Simulation summary

rev-vdW-DF2 run on MnFe2Al3 (P4/mmm) finished: N(E) within ~0.2 eV of EF = 0.948 states/eV per atom, spin polarisation near the Fermi level = -63.84 %, maximum local spin moment = 2.102 μB
HISS run on Pt3Cu2 intermetallic (P4/m), (1 1 0) slab, film thickness 17.2 Å finished: N(E) within ~0.2 eV of EF = 0.487 states/eV per atom
r2SCAN+D3(BJ)-ATM+SOC run on TaCu5 intermetallic (P4/mmm), (1 1 0) slab, film thickness 5.7 Å (remark: doubtful) finished: N(E) within ~0.2 eV of EF = 0.495 states/eV per atom
DFT (LDA) run on Sc2Cu2In intermetallic (P4/mbm), (1 0 0) slab, film thickness 7.1 Å (remark: doubtful) finished: N(E) within ~0.2 eV of EF = 1.009 states/eV per atom
r2SCAN+SOC run on TiTaWAl intermetallic (F-43m), (1 1 0) slab, film thickness 9.0 Å finished: N(E) within ~0.2 eV of EF = 0.564 states/eV per atom
r2SCAN-L run on BiGa2Ge (I-42d) finished: N(E) within ~0.2 eV of EF = 0.511 states/eV per atom
r2SCAN+SOC run on Ti4MoIr5 intermetallic (P4/mmm), (1 0 1) slab, film thickness 8.5 Å finished: N(E) within ~0.2 eV of EF = 0.794 states/eV per atom
HISS run on Ti3Se4 (titanium selenide) (C2/m), (1 1 0) slab, film thickness 13.3 Å finished: N(E) within ~0.2 eV of EF = 0.358 states/eV per atom
HISS run on MnFe2Ni intermetallic (P4mm), (1 1 0) slab, film thickness 5.2 Å finished: N(E) within ~0.2 eV of EF = 0.194 states/eV per atom, spin polarisation near the Fermi level = 21.82 %, maximum local spin moment = 4.217 μB
r2SCAN+rVV10 run on TiCo intermetallic (Pnma), (1 0 0) slab, film thickness 7.8 Å finished: N(E) within ~0.2 eV of EF = 0.837 states/eV per atom
HISS+SOC run on TiPt2Al intermetallic (P4/mmm), (1 1 0) slab, film thickness 8.0 Å finished: N(E) within ~0.2 eV of EF = 0.372 states/eV per atom
hybrid DFT (HSE06) run on MgZr2 intermetallic (C2/m), (10-11) slab, film thickness 5.5 Å finished: N(E) within ~0.2 eV of EF = 0.661 states/eV per atom